DFT results

## orthorhombic Ba₄PBr₅ in Immm
DFT-PBEsol results
volume: 38.2 Å³ per atom

## rhombohedral ordered Cs₀.₅RbNa₁.₅Sb in R3̄m
r²SCANh results
volume: 43.3 Å³ per atom

## NbRuIrCo in Pmmm
SCAN results
volume: 13.6 Å³ per atom

## monoclinic Cu₂SiS₃
DFT-HSE06 results
volume: 17.8 Å³ per atom